DFT results

ωB97M-V/SMD//B3LYP-D4 gives the intermediate formed during Si–O scission of Si(OSiH3)(OH)2-OSiH3 (SiO2 model cluster) by OH⁻ in water (1 further explicit water, etchant at 1 mol/L, associative path; at this point: adduct) a Si-O Wiberg bond order (bond to the leaving group) of 0.51, an IAO partial charge of the central Si of 1.85 e and a charge of the departing O atom in the intrinsic atomic orbital basis of -1.01 e.
ωB97M-V/SMD//B3LYP-D4 predicts that the second transition state of water attack on the SiO2 model cluster Si(OSiH3)2(OH)-OH in aqueous solution (Si–O cleavage pathway) (3 further explicit waters, in pure water, associative path; at this point: 2 H transfers) has a Si-O Wiberg bond order (bond to the leaving group) of 0.65, an IAO partial charge of the central Si of 1.86 e and a charge of the departing O atom in the intrinsic atomic orbital basis of -0.88 e.
ωB97M-V/SMD//B3LYP-D4 gives the fourth intermediate in the aqueous cleavage of the Si-O bond of Si(NH2)3-OSiH3 (a cluster model of silicon oxynitride) by H2PO4⁻ (3 further explicit waters, etchant at 1 mol/L, associative path; at this point: adduct) a Si-O Wiberg bond order (bond to the leaving group) of 0.57, an IAO partial charge of the central Si of 1.76 e and a charge of the departing O atom in the intrinsic atomic orbital basis of -1.05 e.
ωB97M-V/SMD//B3LYP-D4 gives the fourth transition state (TS4) of water attack on the Si-O bond of the SiO2 model cluster Si(OH)2F-OSiH3 in aqueous solution (4 further explicit waters, in pure water, associative path; at this point: Si-O breaks) a Si-O Wiberg bond order (bond to the leaving group) of 0.23, an IAO partial charge of the central Si of 1.94 e and a charge of the departing O atom in the intrinsic atomic orbital basis of -0.86 e.
ωB97M-V/SMD//B3LYP-D4 gives the first transition state in the aqueous cleavage of the Si-O bond of Si(OH)2-O in the ring Si(OH)2O(SiH2O)3 (a cluster model of SiO2) by two HF (3 further explicit waters, etchant at 1 mol/L, its parts already together, associative path; at this point: Si-F forms) a Si-O Wiberg bond order (bond to the leaving group) of 0.71, an IAO partial charge of the central Si of 1.91 e, a charge of the departing O atom in the intrinsic atomic orbital basis of -1.01 e and a Si-F WBO (bond being formed) of 0.22.
ωB97M-V/SMD//B3LYP-D4 gives the second transition state in the aqueous cleavage of the Si-O bond of Si(OH)3-OB(OH)2 (a cluster model of borosilicate glass) by F⁻ with NH4⁺ (3 further explicit waters, etchant at 1 mol/L, its parts already together, associative path; at this point: Si-O breaks) a Si-O Wiberg bond order (bond to the leaving group) of 0.22, an IAO partial charge of the central Si of 1.94 e and a charge of the departing O atom in the intrinsic atomic orbital basis of -0.87 e.
ωB97M-V/SMD//B3LYP-D4 predicts that the second intermediate in the aqueous cleavage of the Si-O bond of Si(OH)3-OAl(OH)2(H2O) (a cluster model of a silicate of Al) by HF with H3O⁺ (3 further explicit waters, etchant at 1 mol/L, its parts already together, associative path; at this point: adduct) has a Si-O Wiberg bond order (bond to the leaving group) of 0.47.
ωB97M-V/SMD//B3LYP-D4 predicts that the second intermediate in the aqueous cleavage of the Si-O bond of Si(OSiH3)(OH)2-OH (a cluster model of SiO2) by F⁻ with NH4⁺ (3 further explicit waters, etchant at 1 mol/L, its parts already together, associative path; at this point: adduct) has a Si-O Wiberg bond order (bond to the leaving group) of 0.41, an IAO partial charge of the central Si of 1.92 e, a charge of the departing O atom in the intrinsic atomic orbital basis of -0.75 e and a Si-F Wiberg bond order (new bond) of 0.50.
ωB97M-V/SMD//B3LYP-D4 predicts that TS2 for H3O⁺-promoted hydrolytic cleavage of the Si–O bond of SiF3–OSiH3, a cluster model of SiO2, in water (6 further explicit waters, etchant at 1 mol/L, associative path; at this point: H transfer) has a Si-O Wiberg bond order (bond to the leaving group) of 0.72, an IAO partial charge of the central Si of 2.01 e and a charge of the departing O atom in the intrinsic atomic orbital basis of -1.02 e.
ωB97M-V/SMD//B3LYP-D4 gives the first intermediate in the aqueous cleavage of the Si-O bond of Si(OH)3-OH by water (helped by F⁻) (3 further explicit waters, etchant at 1 mol/L, associative path; at this point: adduct) a Si-O Wiberg bond order (bond to the leaving group) of 0.66, an IAO partial charge of the central Si of 1.87 e and a charge of the departing O atom in the intrinsic atomic orbital basis of -0.89 e.
ωB97M-V/SMD//B3LYP-D4 gives TS2 for H3O⁺-promoted hydrolytic cleavage of the Si–O bond of Si(OSiH3)(OH)2–OSiH3, a cluster model of SiO2, in water (6 further explicit waters, etchant at 1 mol/L, associative path; at this point: H transfer) a Si-O Wiberg bond order (bond to the leaving group) of 0.47, an IAO partial charge of the central Si of 1.87 e and a charge of the departing O atom in the intrinsic atomic orbital basis of -0.90 e.
ωB97M-V/SMD//B3LYP-D4 gives the third transition state in the aqueous cleavage of the Si-O bond of Si(OH)F2-OSiH3 (a cluster model of SiO2) by acid hydrolysis with H3O⁺ (1 further explicit water, etchant at 1 mol/L, associative path; at this point: Si-O breaks and H transfer) a Si-O Wiberg bond order (bond to the leaving group) of 0.33, an IAO partial charge of the central Si of 2.02 e and a charge of the departing O atom in the intrinsic atomic orbital basis of -0.81 e.